Sn2Sc2S5, sheet, lattice fixed to that of Sc2Ge2S5 by LDA -> density of states N(E) averaged over approximately E_F ± 0.2 eV 0.135 states/eV per atom
SnZr2C MAX phase by PBEsol -> density of states N(E) averaged over approximately E_F ± 0.2 eV 0.400 states/eV per atom
Pb3C2Ge in P3m1 by PBE -> density of states N(E) averaged over approximately E_F ± 0.2 eV 0.218 states/eV per atom
B5N2Sb3 in Imm2 by LDA -> density of states N(E) averaged over approximately E_F ± 0.2 eV 0.100 states/eV per atom
Ni2Co2SiGe in P-6m2, #187, under an applied pressure of 8 GPa by PBE -> density of states N(E) averaged over approximately E_F ± 0.2 eV 0.704 states/eV per atom
Nb2TaC3 in Immm, #71, (001)-plane biaxial strain: +1% by LDA -> density of states N(E) averaged over approximately E_F ± 0.2 eV 0.333 states/eV per atom, energy relative to the unstrained structure 4.596 meV per atom, average in-plane stress (tensile positive) 6.701 GPa
Cd2RhMn in Fm-3m, #225, under an applied pressure of 6 GPa by LDA (VWN) -> density of states N(E) averaged over approximately E_F ± 0.2 eV 0.581 states/eV per atom, mean Fermi speed 4.504 10⁵ m/s, spin polarization near the Fermi level -32.28 %, maximum site-projected spin moment 3.569 μ_B
Li2AgCd in F-43m by r²SCAN -> density of states N(E) averaged over approximately E_F ± 0.2 eV 0.352 states/eV per atom, mean Fermi speed 9.657 10⁵ m/s
LiLaBi2 in P4/nmm, +0.75% uniaxial strain along [110] by PBE (remark: doubtful) -> density of states N(E) averaged over approximately E_F ± 0.2 eV 0.331 states/eV per atom
NbMoSe4 in P-6m2, #187, under an applied pressure of 4 GPa by PBEsol -> density of states N(E) averaged over approximately E_F ± 0.2 eV 0.433 states/eV per atom
Eu2InAl3 in R-3m by WC (remark: doubtful) -> density of states N(E) averaged over approximately E_F ± 0.2 eV 0.575 states/eV per atom, spin polarization near the Fermi level 2.93 %
Cu2ZnP2 in I4/mmm, #139, lattice fixed to that of LiCu2P2 by TPSS -> density of states N(E) averaged over approximately E_F ± 0.2 eV 0.299 states/eV per atom
Co3Hf3Ge2Si in P-6, #174, lattice fixed to that of Ti3Co3Ge2Si by PBEsol -> density of states N(E) averaged over approximately E_F ± 0.2 eV 0.594 states/eV per atom
B2 NiSi in Pm-3m, #221 by PBE -> density of states N(E) averaged over approximately E_F ± 0.2 eV 0.280 states/eV per atom, mean Fermi speed 7.007 10⁵ m/s
MoP in P-6m2, -1% uniaxial strain along [11-20] by PBE -> density of states N(E) averaged over approximately E_F ± 0.2 eV 0.376 states/eV per atom, mean Fermi speed 6.388 10⁵ m/s, energy relative to the unstrained structure 1.263 meV per atom, uniaxial stress σ (positive in tension) -2.799 GPa
Mo4Co3 in R3, at 10 GPa by LAK -> density of states N(E) averaged over approximately E_F ± 0.2 eV 0.686 states/eV per atom, spin polarization near the Fermi level -33.99 %, maximum site-projected spin moment 1.602 μ_B